DFT results

compound & space group & theory & shear modulus [GPa] & Young's modulus [GPa] \\
\hline
monoclinic KZnHTe & P2$_{1}$/m & r2SCAN+rVV10 & 10 & 24 \\
orthorhombic La$_{4}$Cu$_{2}$WO$_{8}$Se$_{2}$ & Ccce & r²SCAN & 39 & 102 \\
trigonal Fe$_{5}$Ge & P-3m1 & r²SCAN & 47 & 129 \\
tetragonal AgCuI$_{2}$ & I-42d & r²SCAN & 9 & 25 \\
monoclinic TlAlS$_{2}$ & C2/c & r²SCAN & 13 & 35 \\
trigonal Ba$_{6}$AgS$_{5}$ & P-3m1 & r2SCAN+rVV10 & 19 & 49 \\
AlTiO3 & P-1, no. 2 & r²SCAN & 124 & 317 \\
monoclinic K$_{2}$ZnZrSe$_{3}$S & Cm & r2SCAN+rVV10 & 22 & 57 \\
cubic Co$_{4}$SnS$_{8}$ & F-43m & r²SCAN & 40 & 104 \\
hexagonal MoB$_{4}$ & P6$_{3}$/mmc & r²SCAN & 225 & 537 \\
orthorhombic NaLiBa$_{2}$B$_{12}$Se$_{2}$ & C222$_{1}$ & r²SCAN & 60 & 142 \\
hexagonal Ti$_{3}$Pt$_{2}$C$_{2}$ & P6$_{3}$mc & r²SCAN & 98 & 255 \\
hexagonal CaBe$_{5}$ & P6/mmm & GGA-PBEsol & 61 & 147 \\
orthorhombic VRuSi & Pnma & r²SCAN & 101 & 260 \\
cubic Pd$_{6}$InBBi & F-43m & GGA-PBEsol & 25 & 70 \\
Ti5ZnSb3 & P63/mcm & r2SCAN+rVV10 & 82 & 203 \\
tetragonal Al$_{4}$Si$_{3}$O$_{12}$ & I-42d & r²SCAN & 123 & 310 \\
tetragonal Mg$_{11}$Zn$_{4}$InS$_{16}$ & I4/mmm & r²SCAN & 53 & 131 \\
triclinic CuMn$_{6}$O$_{13}$ & P-1 & r2SCAN+U & 47 & 118 \\
Ba6CaNi2W3O18 & I4/m & r²SCAN & 71 & 181 \\
In5As3P2 & C2 & r²SCAN & 31 & 80 \\
ThMo2O8 & P4/nnc & r²SCAN & 26 & 62 \\
tetragonal Ba$_{6}$Sn$_{5}$O$_{16}$ & I4/mmm & r²SCAN & 84 & 210 \\
monoclinic W$_{2}$O$_{3}$(PO$_{4}$)$_{2}$ & P2$_{1}$/c & r2SCAN+U & 56 & 134 \\
orthorhombic Ni$_{2}$SnAs & Pbcm & r2SCAN+rVV10 & 55 & 145 \\
CaYGe2 & Cmcm, no. 63 & r²SCAN & 24 & 63 \\
tetragonal V$_{3}$S & I-42m & r²SCAN & 104 & 268 \\
Ge2MoN4 & P63/mmc & r²SCAN & 71 & 171 \\
BaSrZrNbO6 & R-3 & r²SCAN & 49 & 128 \\
CaMgC3 & P21/m & r2SCAN+rVV10 & 51 & 130 \\
orthorhombic RbAu(OH)$_{4}$ & Amm2 & r²SCAN & 11 & 29 \\
monoclinic GeTeO$_{5}$ & P2$_{1}$/c & r2SCAN+rVV10 & 99 & 247 \\